Calculated properties

## film of ScNiSb(110) (F$\bar{4}$3m) on La$_{2}$Hf$_{2}$O$_{7}$(110) (Fd$\bar{3}$m)
r2SCAN+rVV10 results
work of separation: 0.967 J/m²
shortest distance across: 2.00 Å
interface dipole: 1.34 eV

## Pnna GeAsSe(001) on C2/c BiVO4(010)
r2SCAN+rVV10 results
work of separation: 0.363 J/m²
shortest distance across: 3.00 Å
interface dipole: -0.467 eV

## tetragonal C2 Ta1 Ti1 (I4$_{1}$/amd, no. 141)
r2SCAN meta-GGA results
energy given off on taking up solid Ni: 0.00 eV per Ni atom
mass that the first step takes up as Ni: 0.0 %

## monolayer PbI$_{2}$ in contact with Ni(100)
r2SCAN+rVV10 with HSE06 band edges results
remark: the sheet didn't stay whole; this method failed a lab check: a barrier's change between two contacts, against spectra
hole barrier: 1.42 eV

## I-42d ZnSnAs2(110) on P42/nmc Zn3P2(100)
r2SCAN+rVV10 with HSE06 band edges results
valence offset (film less substrate): 0.0665 eV
conduction offset (film less substrate): -0.461 eV

## film of IrO$_{2}$(100) (P4$_{2}$/mnm) on AlGaN$_{2}$(100) (Pmc2$_{1}$) [wurtzite (11-20)]
r2SCAN+rVV10 results
remark: this method failed a lab check: work of separation
work of separation: 2.53 J/m²

## film of TiN(100) (Fm$\bar{3}$m) on SrCaSi(100) (Pnma)
r2SCAN+rVV10 results
remark: this method failed a lab check: work of separation
work of separation: 0.659 J/m²

## film of Ca$_{4}$P$_{2}$O(001) (I4/mmm) on CaO(100) (Fm$\bar{3}$m)
r2SCAN+rVV10 results
work of separation: 0.646 J/m²
shortest distance across: 2.36 Å
interface dipole: 1.45 eV

## film of NbIr$_{3}$(110) (Pm$\bar{3}$m) on Hf$_{5}$Ge$_{3}$(10$\bar{1}$0) (P6$_{3}$/mcm)
r2SCAN+rVV10 results
work of separation: 5.72 J/m²
shortest distance across: 2.42 Å
contact potential: 0.861 eV

## InS(010) (Pnnm)/KYS$_{2}$(10$\bar{1}$4) (R$\bar{3}$m) heterojunction
r2SCAN+rVV10 with HSE06 band edges results
valence offset (film less substrate): 0.855 eV
conduction offset (film less substrate): -0.509 eV

## ZnGa$_{2}$O$_{4}$(110) (Fd$\bar{3}$m)/SiC(110) (F$\bar{4}$3m) heterojunction
r2SCAN+rVV10 with HSE06 band edges results
valence offset (film less substrate): -1.67 eV
conduction offset (film less substrate): 0.529 eV

## film of CaO(100) (Fm$\bar{3}$m) on B(11$\bar{2}$0) (R$\bar{3}$m)
r2SCAN+rVV10 results
work of separation: 1.52 J/m²
shortest distance across: 1.36 Å
interface dipole: -2.54 eV

## film of Ta$_{3}$B$_{2}$(111) (P4/mbm) on Co$_{2}$AlSi$_{2}$(0001) (P$\bar{3}$m1)
r2SCAN+rVV10 results
work of separation: 4.12 J/m²
shortest distance across: 2.05 Å
contact potential: -0.772 eV

## P-43n Ag3PO4(100) on Fm-3m PbSe(100), fit 2
r2SCAN+rVV10 results
work of separation: 0.875 J/m²
shortest distance across: 2.32 Å
interface dipole: 1.07 eV

## film of LiZn(100) (Fd$\bar{3}$m) on MgMoN$_{2}$(10$\bar{1}$2) (P6$_{3}$/mmc)
r2SCAN+rVV10 results
shortest distance across: 1.90 Å
interface dipole: -1.15 eV

## tetragonal V1 Zn2 (I4/mmm, no. 139)
r2SCAN meta-GGA results
formation energy: -0.1 eV per atom